| formula | system | theory | remark | result |
|---|---|---|---|---|
| a 6-atom Ni cluster on bare θ-TaN(0001), ending in Ta | lowest form found, unreacted with the surface | r2SCAN+rVV10 | this method missed its lab check; the program warned about an electronic state; the slab's magnetism may be an artefact | energy gain per atom on clustering of isolated adatoms (positive if clustering is favourable) 0.15 eV; E_(N−1) + E1 − EN (adsorbed clusters and isolated adatom) 0.44 eV; energy per atom relative to the bulk metal -0.27 eV; per-atom atomization energy of the supported cluster, to free atoms and the bare surface 5.12 eV; E_4 + E_2 − EN (adsorbed clusters, N the total number of atoms) 0.68 eV; E_3 + E_3 − EN (adsorbed clusters, N the total number of atoms) 0.63 eV |
| a 4-atom Co cluster on bare GaN(10-10) | lowest form found, unreacted with the surface | HSE06+D3(BJ)//r2SCAN+rVV10 | the same calculation in r2SCAN+rVV10 missed its lab check; the program warned about an electronic state; the flat form isn't level | energy gain per atom on clustering of isolated adatoms (positive if clustering is favourable) 0.33 eV; per-atom atomization energy of the supported cluster, to free atoms and the bare surface 2.71 eV; E_2 + E_2 − EN (adsorbed clusters, N the total number of atoms) 1.23 eV |
| Pt5 cluster on W(110) | minimum-energy configuration found, non-reacted with the surface | DFT (PBEsol) | the same calculation in r2SCAN+rVV10 missed its lab check | energy gain per atom on clustering of isolated adatoms (positive if clustering is favourable) 0.20 eV; E_(N−1) + E1 − EN (adsorbed clusters and isolated adatom) 0.34 eV; energy per atom relative to the bulk metal -0.88 eV; E_3 + E_2 − EN (adsorbed clusters, N the total number of atoms) 0.54 eV |
| 5-atom Rh cluster on TiN(111), with a full layer of O in the places of the next N, and H on one O in three | minimum-energy configuration found, non-reacted with the surface | r2SCAN+rVV10 | this method missed its lab check; a larger cell may hold a lower, longer shape; rests on an intact structure that is metastable against reacting with the surface; an idealized termination | energy gain per atom on clustering of isolated adatoms (positive if clustering is favourable) 1.41 eV; E_(N−1) + E1 − EN (adsorbed clusters and isolated adatom) 2.07 eV; energy per atom relative to the bulk metal 2.62 eV; per-atom atomization energy of the supported cluster, to free atoms and the bare surface 3.17 eV; E_3 + E_2 − EN (adsorbed clusters, N the total number of atoms) 3.47 eV |
| a 4-atom Cu cluster on bare WC(0001), ending in W | lowest form found, unreacted with the surface | r2SCAN+rVV10 | this method missed its lab check | energy gain per atom on clustering of isolated adatoms (positive if clustering is favourable) 0.17 eV; E_(N−1) + E1 − EN (adsorbed clusters and isolated adatom) 0.28 eV; energy per atom relative to the bulk metal 0.15 eV; per-atom atomization energy of the supported cluster, to free atoms and the bare surface 3.99 eV; E_2 + E_2 − EN (adsorbed clusters, N the total number of atoms) 0.64 eV |
| Rh_4/α-cristobalite SiO2(101), Cl coverage 4.9 per nm² | minimum-energy configuration found, non-reacted with the surface | r2SCAN+rVV10 | this method missed its lab check; rests on an intact structure that is metastable against reacting with the surface | energy gain per atom on clustering of isolated adatoms (positive if clustering is favourable) 1.38 eV; E_(N−1) + E1 − EN (adsorbed clusters and isolated adatom) 2.95 eV; energy per atom relative to the bulk metal 2.96 eV; per-atom atomization energy of the supported cluster, to free atoms and the bare surface 2.82 eV; E_2 + E_2 − EN (adsorbed clusters, N the total number of atoms) 3.61 eV |
| Mo4/Mo(110) | minimum-energy configuration found, non-reacted with the surface | DFT (PBEsol) | the same calculation in r2SCAN+rVV10 missed its lab check | energy gain per atom on clustering of isolated adatoms (positive if clustering is favourable) 0.46 eV; E_(N−1) + E1 − EN (adsorbed clusters and isolated adatom) 0.90 eV; energy per atom relative to the bulk metal 0.73 eV; per-atom atomization energy of the supported cluster, to free atoms and the bare surface 6.39 eV; E_2 + E_2 − EN (adsorbed clusters, N the total number of atoms) 0.91 eV |
| 2-atom Pt nucleus on H-terminated Si(111) (1 H per top Si) | lowest-energy structure found, surface reactions included | DFT (PBEsol) | the same calculation in r2SCAN+rVV10 missed its lab check; it reacts with the surface, and a lower structure may well be missing | energy gain per atom on clustering of isolated adatoms (positive if clustering is favourable) 0.29 eV; energy per atom relative to the bulk metal 0.87 eV |
| a 3-atom Rh cluster on bare ZrN(100) | lowest form found, unreacted with the surface | RPBE | the same calculation in r2SCAN+rVV10 missed its lab check | energy gain per atom on clustering of isolated adatoms (positive if clustering is favourable) 0.27 eV; energy per atom relative to the bulk metal 0.78 eV; per-atom atomization energy of the supported cluster, to free atoms and the bare surface 4.21 eV |
| cluster of 4 Rh atoms on pristine, unpassivated wurtzite ZnO(10-10) | minimum-energy configuration found, non-reacted with the surface | r2SCAN+rVV10 | this method missed its lab check; its magnetic state differs between methods | energy gain per atom on clustering of isolated adatoms (positive if clustering is favourable) 1.27 eV; E_(N−1) + E1 − EN (adsorbed clusters and isolated adatom) 1.58 eV; energy per atom relative to the bulk metal 2.17 eV; per-atom atomization energy of the supported cluster, to free atoms and the bare surface 3.61 eV |
| Al_4 adsorbed on a 2D h-BN monolayer | minimum-energy configuration found, non-reacted with the surface | HSE06+D3(BJ)//r2SCAN+rVV10 | the same calculation in r2SCAN+rVV10 missed its lab check | energy gain per atom on clustering of isolated adatoms (positive if clustering is favourable) 1.29 eV; per-atom atomization energy of the supported cluster, to free atoms and the bare surface 1.71 eV; E_2 + E_2 − EN (adsorbed clusters, N the total number of atoms) 2.13 eV |
| 6-atom copper cluster supported on monolayer PtSe2 in the 1T phase | minimum-energy configuration found, non-reacted with the surface | rev-vdW-DF2 | the same calculation in r2SCAN+rVV10 missed its lab check | energy gain per atom on clustering of isolated adatoms (positive if clustering is favourable) 0.61 eV; E_(N−1) + E1 − EN (adsorbed clusters and isolated adatom) 1.08 eV; energy per atom relative to the bulk metal 1.17 eV; per-atom atomization energy of the supported cluster, to free atoms and the bare surface 2.43 eV; E_4 + E_2 − EN (adsorbed clusters, N the total number of atoms) 1.75 eV |
| a 5-atom Al cluster on Pt(111) | lowest form found, unreacted with the surface | r2SCAN+rVV10 | this method missed its lab check; the program warned about an electronic state | energy gain per atom on clustering of isolated adatoms (positive if clustering is favourable) -0.14 eV; energy per atom relative to the bulk metal -1.40 eV; per-atom atomization energy of the supported cluster, to free atoms and the bare surface 5.14 eV; E_3 + E_2 − EN (adsorbed clusters, N the total number of atoms) -0.31 eV |
| supported Mg_6 cluster on a single layer of WSe2 | minimum-energy configuration found, non-reacted with the surface | rev-vdW-DF2 | the same calculation in r2SCAN+rVV10 missed its lab check; rests on an intact structure that is metastable against reacting with the surface | energy gain per atom on clustering of isolated adatoms (positive if clustering is favourable) 0.33 eV; E_(N−1) + E1 − EN (adsorbed clusters and isolated adatom) 0.49 eV; energy per atom relative to the bulk metal 0.78 eV; per-atom atomization energy of the supported cluster, to free atoms and the bare surface 0.59 eV; E_4 + E_2 − EN (adsorbed clusters, N the total number of atoms) 0.77 eV; E_3 + E_3 − EN (adsorbed clusters, N the total number of atoms) 0.61 eV |
| adsorbed Ni 5-mer on O-modified Ru(0001) (2×2 adlayer, θ = 1/4, hcp threefold sites) | minimum-energy configuration found, non-reacted with the surface | r2SCAN+rVV10 | this method missed its lab check; rests on an intact structure that is metastable against reacting with the surface; the slab's magnetism may be an artefact | energy gain per atom on clustering of isolated adatoms (positive if clustering is favourable) 0.64 eV; energy per atom relative to the bulk metal 0.74 eV; per-atom atomization energy of the supported cluster, to free atoms and the bare surface 4.10 eV; E_3 + E_2 − EN (adsorbed clusters, N the total number of atoms) 0.93 eV |
| graphene with an adsorbed Ir_3 cluster | minimum-energy configuration found, non-reacted with the surface | rev-vdW-DF2 | the same calculation in r2SCAN+rVV10 missed its lab check | energy gain per atom on clustering of isolated adatoms (positive if clustering is favourable) 2.13 eV; E_(N−1) + E1 − EN (adsorbed clusters and isolated adatom) 3.10 eV; energy per atom relative to the bulk metal 4.06 eV; per-atom atomization energy of the supported cluster, to free atoms and the bare surface 3.65 eV |
| a 4-atom Cu cluster on bare bixbyite In2O3(111) | lowest form found, unreacted with the surface | DFT (PBEsol) | the same calculation in r2SCAN+rVV10 missed its lab check | energy gain per atom on clustering of isolated adatoms (positive if clustering is favourable) 0.04 eV; E_(N−1) + E1 − EN (adsorbed clusters and isolated adatom) 0.33 eV; energy per atom relative to the bulk metal 1.01 eV; per-atom atomization energy of the supported cluster, to free atoms and the bare surface 3.07 eV |
| a 4-atom Rh cluster on bare β-Si3N4(0001) | lowest form found, unreacted with the surface | DFT (PBEsol) | the same calculation in r2SCAN+rVV10 missed its lab check; the surface is metastable, as it has a lower form | energy gain per atom on clustering of isolated adatoms (positive if clustering is favourable) 0.03 eV; energy per atom relative to the bulk metal 0.77 eV; per-atom atomization energy of the supported cluster, to free atoms and the bare surface 5.91 eV; E_2 + E_2 − EN (adsorbed clusters, N the total number of atoms) -0.40 eV |
| supported W_4 cluster on a single layer of MoS2 | minimum-energy configuration found, non-reacted with the surface | DFT (PBEsol) | the same calculation in r2SCAN+rVV10 missed its lab check; rests on an intact structure that is metastable against reacting with the surface | energy gain per atom on clustering of isolated adatoms (positive if clustering is favourable) 3.04 eV; E_(N−1) + E1 − EN (adsorbed clusters and isolated adatom) 5.32 eV; energy per atom relative to the bulk metal 3.55 eV; per-atom atomization energy of the supported cluster, to free atoms and the bare surface 5.59 eV |
| 4-atom molybdenum cluster supported on monolayer HfS2 in the 1T phase | minimum-energy configuration found, non-reacted with the surface | r2SCAN+rVV10 | this method missed its lab check; rests on an intact structure that is metastable against reacting with the surface | energy gain per atom on clustering of isolated adatoms (positive if clustering is favourable) 0.42 eV; E_(N−1) + E1 − EN (adsorbed clusters and isolated adatom) 1.44 eV; energy per atom relative to the bulk metal 2.49 eV; per-atom atomization energy of the supported cluster, to free atoms and the bare surface 3.50 eV; E_2 + E_2 − EN (adsorbed clusters, N the total number of atoms) 2.87 eV |
| W2 cluster on Al(111) | lowest-energy structure found, surface reactions included | DFT (PBEsol) | the same calculation in r2SCAN+rVV10 missed its lab check; includes a reaction with the surface | energy gain per atom on clustering of isolated adatoms (positive if clustering is favourable) 1.37 eV; E_(N−1) + E1 − EN (adsorbed clusters and isolated adatom) 2.75 eV; energy per atom relative to the bulk metal 3.11 eV; per-atom atomization energy of the supported cluster, to free atoms and the bare surface 6.04 eV |
| a 2-atom Rh cluster on hydroxylated α-Al2O3(0001), with 15.3 bridging OH per nm² | lowest form found, unreacted with the surface | HSE06+D3(BJ)//r2SCAN+rVV10 | the same calculation in r2SCAN+rVV10 missed its lab check | energy gain per atom on clustering of isolated adatoms (positive if clustering is favourable) 0.63 eV; E_(N−1) + E1 − EN (adsorbed clusters and isolated adatom) 1.25 eV; per-atom atomization energy of the supported cluster, to free atoms and the bare surface 1.68 eV |
| a 5-atom Bi cluster on Ti(0001) | lowest form found, unreacted with the surface | RPBE | the same calculation in r2SCAN+rVV10 missed its lab check; the slab's magnetism may be an artefact | energy gain per atom on clustering of isolated adatoms (positive if clustering is favourable) -0.02 eV; E_(N−1) + E1 − EN (adsorbed clusters and isolated adatom) -0.11 eV; per-atom atomization energy of the supported cluster, to free atoms and the bare surface 3.58 eV; E_3 + E_2 − EN (adsorbed clusters, N the total number of atoms) -0.25 eV |
| Ag2 cluster on Ta(110) | minimum-energy configuration found, non-reacted with the surface | DFT (PBEsol) | the same calculation in r2SCAN+rVV10 missed its lab check | energy gain per atom on clustering of isolated adatoms (positive if clustering is favourable) 0.02 eV; E_(N−1) + E1 − EN (adsorbed clusters and isolated adatom) 0.03 eV; energy per atom relative to the bulk metal -0.28 eV; per-atom atomization energy of the supported cluster, to free atoms and the bare surface 3.37 eV |
| 3-atom Cu cluster on chlorinated monoclinic HfO2(-111), with 2.3 terminal Cl and 6.9 bridging Cl per nm² | lowest-energy structure found, surface reactions included | DFT (PBEsol) | the same calculation in r2SCAN+rVV10 missed its lab check; it reacts with the surface, and a lower structure may well be missing; the program warned about an electronic state | energy gain per atom on clustering of isolated adatoms (positive if clustering is favourable) 0.66 eV; energy per atom relative to the bulk metal 1.46 eV; per-atom atomization energy of the supported cluster, to free atoms and the bare surface 2.62 eV |
| supported Ti_6 cluster on a single layer of WS2 | minimum-energy configuration found, non-reacted with the surface | r2SCAN+rVV10 | this method missed its lab check; rests on an intact structure that is metastable against reacting with the surface | energy gain per atom on clustering of isolated adatoms (positive if clustering is favourable) 1.42 eV; E_(N−1) + E1 − EN (adsorbed clusters and isolated adatom) 1.89 eV; energy per atom relative to the bulk metal 1.60 eV; per-atom atomization energy of the supported cluster, to free atoms and the bare surface 3.28 eV; E_4 + E_2 − EN (adsorbed clusters, N the total number of atoms) 2.41 eV; E_3 + E_3 − EN (adsorbed clusters, N the total number of atoms) 0.80 eV |
| a 6-atom Ti cluster on Cu(111) | lowest form found, unreacted with the surface | RPBE | the same calculation in r2SCAN+rVV10 missed its lab check; a larger cell may hold a lower, longer shape; the program warned about an electronic state; its magnetic state differs between methods | energy gain per atom on clustering of isolated adatoms (positive if clustering is favourable) 0.86 eV; E_(N−1) + E1 − EN (adsorbed clusters and isolated adatom) 1.15 eV; energy per atom relative to the bulk metal 1.00 eV; per-atom atomization energy of the supported cluster, to free atoms and the bare surface 3.81 eV; E_4 + E_2 − EN (adsorbed clusters, N the total number of atoms) 1.44 eV; E_3 + E_3 − EN (adsorbed clusters, N the total number of atoms) 0.99 eV |
| 4-atom Ir cluster on the bare TaC(100) surface | minimum-energy configuration found, non-reacted with the surface | r2SCAN+rVV10 | this method missed its lab check | energy gain per atom on clustering of isolated adatoms (positive if clustering is favourable) 0.78 eV; E_(N−1) + E1 − EN (adsorbed clusters and isolated adatom) 0.94 eV; energy per atom relative to the bulk metal 1.12 eV; per-atom atomization energy of the supported cluster, to free atoms and the bare surface 6.46 eV; E_2 + E_2 − EN (adsorbed clusters, N the total number of atoms) 0.95 eV |
| a 2-atom W cluster on monolayer MoTe2 | lowest form found, unreacted with the surface | DFT (PBEsol) | the same calculation in r2SCAN+rVV10 missed its lab check; an atom lies within the surface; includes the cost of raising sunken adatoms to the surface; rests on an intact structure that is metastable against reacting with the surface | energy gain per atom on clustering of isolated adatoms (positive if clustering is favourable) -1.77 eV; E_(N−1) + E1 − EN (adsorbed clusters and isolated adatom) -3.54 eV |
| a 3-atom Al cluster on bare GaAs(110) | lowest form found, unreacted with the surface | rev-vdW-DF2 | the same calculation in r2SCAN+rVV10 missed its lab check; the flat form isn't level | energy gain per atom on clustering of isolated adatoms (positive if clustering is favourable) 0.42 eV; E_(N−1) + E1 − EN (adsorbed clusters and isolated adatom) 0.72 eV; energy per atom relative to the bulk metal 0.76 eV; per-atom atomization energy of the supported cluster, to free atoms and the bare surface 2.59 eV |
| Cu2 cluster on Ir(111) | minimum-energy configuration found, non-reacted with the surface | RPBE | the same calculation in r2SCAN+rVV10 missed its lab check | energy gain per atom on clustering of isolated adatoms (positive if clustering is favourable) 0.05 eV; E_(N−1) + E1 − EN (adsorbed clusters and isolated adatom) 0.10 eV; energy per atom relative to the bulk metal 0.24 eV; per-atom atomization energy of the supported cluster, to free atoms and the bare surface 2.80 eV |